Simulation summary

When Na3Y2TiTe6 in #12 is calculated with r²SCAN+rVV10, the atomic volume is 29.8 Å³ per atom.
When MnNiAs in Pnma is calculated with r²SCAN, the atomic volume is 13.9 Å³ per atom.
We ran r²SCAN on La4MgIn3 in I4/mmm and found that its atomic volume is 31.1 Å³ per atom.
We ran r²SCAN+rVV10 on C26H32N2NiO2S4 in #2 and found that its atomic volume is 9.5 Å³ per atom.
When SrAg2NpCl8 in P-1 is calculated with r²SCAN+U, the atomic volume is 29.4 Å³ per atom.
When C11H10O4 in #2 is calculated with r²SCAN+rVV10, the atomic volume is 9.3 Å³ per atom.
We ran r²SCAN on NaEuHfNbO6 in #216 and found that its atomic volume is 13.1 Å³ per atom.
When BaPdAgIn in #160 is calculated with r²SCAN, the atomic volume is 27.4 Å³ per atom.